Calculated properties

GeSi7C7Sn (Pmm2), neutral C interstitial, 32-atom cell, from the pure elements by BLYP (remark: doubtful: it includes the strain energy of another functional's geometry) -> E_f 3.7 eV
InAl2Sb3 (Cc) by TASK -> theoretical maximum bandgap in the neighbourhood of the Fermi energy 1.803 eV, theoretical occupied-unoccupied gap 1.803 eV
Ba₂CuGeSi₂ (Fmmm), neutral V_Ba defect (next to 2 Cu, 2 Ge and 8 Si), 24-atom cell, from the pure elements by r²SCAN+SOC (remark: doubtful: it includes the strain energy of another functional's geometry) -> E_f 3.5 eV
NaRuBi₂O₆ (P2₁/c) by r2SCAN (remark: not the ground state) -> E_form -1.4 eV per atom
Ta2O5 (Pmmn), Al substituting for Ta, 6.25% Al by r²SCAN+rVV10 (remark: doubtful: the moment doesn't fit the electron count, so bands are partly filled on this k-mesh) -> total spin moment per cell 1.262 μB, largest on-site spin moment 0.888 μB
(010)-oriented LaIrAl surface (Pnma), 4.2 Å film by r2SCAN -> specific surface energy 0.9 J m⁻²
AgCu2I4 (I-4), neutral Ag vacancy, 35-atom cell by vdW-DF2 -> near-Fermi-level density of states (DOS, window half-width ≈ 0.4 eV) 0.859 states/eV per atom
Ge₂Sb₄STe₇ (Cm), neutral Hᵢ defect, 42-atom cell, from the pure elements by PBEsol (remark: doubtful: it includes the strain energy of another functional's geometry) -> E_f 0.3 eV
(100)-oriented SrAu₅Ga surface (I4̄m2), 10.7 Å film by HSE06 -> WF 4.5 eV
(100)-oriented Ca₂Sc₂Sb₂P surface (I4/mmm), 9.7 Å film by PBEsol -> near-Fermi-level density of states (DOS, window half-width ≈ 0.2 eV) 0.720 states/eV per atom
Nb, (111) film, about 11 Å thick by TASK -> WF 3.8 eV
Au₂Ag₇Sn₃ (Amm2), Hg_Au defect, 1 in 6 by PBEsol (remark: doubtful) -> ΔE_sub 0.1 eV
Hf₂TiTaN (P4/mmm), neutral V_Ta defect, 40-atom cell, from the pure elements by PET-OMat-S (machine-learned potential) -> E_f 1.4 eV
Pb2Sn4S3Se3 (P2/m), (110) surface, 10.8 Å film by r2SCAN -> valence band maximum below the vacuum level 4.7 eV
RuAl2 (I4/mmm), Zr substituting for Ru, 1 in 9 by AM05 (remark: doubtful: the moment doesn't fit the electron count, so bands are partly filled on this k-mesh) -> total spin moment per cell 0.730 μB, largest on-site spin moment 0.232 μB
CoPt₄Ni (P4/mmm) by PET-OMat-S (machine-learned potential) -> incompressibility 208 GPa
(111)-oriented Ti₆Ga₂C surface (Fm3̄m), 18.7 Å film by PBEsol -> near-Fermi-level density of states (DOS, window half-width ≈ 0.2 eV) 1.279 states/eV per atom, electron spin polarization in an energy window around E_F -2.35 %, largest on-site spin moment 0.419 μB
(010)-oriented CaSn₂Se₃ surface (C2/m), 12.7 Å film by HSE06 (remark: doubtful: it includes the strain energy of another functional's geometry) -> specific surface energy 0.3 J m⁻²
Hf₂O, thin (001)-oriented layer, about 8 Å thick by HSE06 -> near-Fermi-level density of states (DOS, window half-width ≈ 0.2 eV) 0.469 states/eV per atom
Ti₇C₂N₅ (R3̄m), P_N defect (site 3 of 3), 20% P by MS-B86bl -> near-Fermi-level density of states (DOS, window half-width ≈ 0.4 eV) 0.401 states/eV per atom
(101)-oriented Hg₂SiTe₄ surface (I4̄2m), 5.6 Å film by HSE06 -> mean NN distance 2.563 Å, geometric slab thickness excluding atomic radii 4.069 Å, smallest interatomic separation 2.483 Å
TiCuAl (I4mm), Ag_Cu defect, 1 in 9 by r2SCAN -> near-Fermi-level density of states (DOS, window half-width ≈ 0.4 eV) 0.646 states/eV per atom
Be₁₂Nb (I4/mmm) by HSE06 -> near-Fermi-level density of states (DOS, window half-width ≈ 0.4 eV) 0.157 states/eV per atom
LiUO₃ (R3c) by PBEsol -> magnetic moment 0.2 μ_B/atom
(101̄1)-oriented Sn₂Se₃ surface (R3̄c), 5.8 Å film by N12-SX -> theoretical minimum direct band gap 1.270 eV
BaTiAsPO8 (P3) by optB88-vdW (remark: doubtful: it includes the strain energy of another functional's geometry) -> E_mix (ref. BaTiAs₂O₈ and BaTiP₂O₈, both P3̄) 4.768 meV/atom
BaAs₃ (P2₁/c) by HSE06 -> theoretical minimum direct band gap 1.847 eV
InAlS₂Se (Cmc2₁), freestanding sheet, 2 layers by PBEsol+D3 -> electron affinity (EA) 4.7 eV
Hf2ZrO (C2) by SG4 -> near-Fermi-level density of states (DOS, window half-width ≈ 0.4 eV) 0.595 states/eV per atom, E_mix (ref. Zr₃O and Hf₃O, both P6322) 1.025 meV/atom
GaAl6P3As4 (P-1), neutral As vacancy (next to 4 Al and 2 Ga), 28-atom cell, from the pure elements by r2SCAN -> E_f 0.4 eV
Sc₆InAl₅ (C2/m), Ga_Al defect (site 3 of 3), 1 in 10 by SevenNet-0 (machine-learned potential) -> ΔE_sub -0.3 eV
Au3Cu13 (Amm2), neutral B interstitial, 32-atom cell by PBEsol -> near-Fermi-level density of states (DOS, window half-width ≈ 0.4 eV) 0.297 states/eV per atom